Simulation summary

crystal & system & functional & remark & shortest adsorbate–surface C–Hf distance [Å] & largest Δd(C-C) on adsorption [Å] & largest change in d(Ru–C) from the free to the adsorbed molecule [Å] \\
\hline
RuCp2 adsorbed on bare amorphous HfO2 & coverage 0.84 per nm², intact & r2SCAN+rVV10 & one small patch, and a learned potential made the glass & 2.66 & 0.031 & -0.020 \\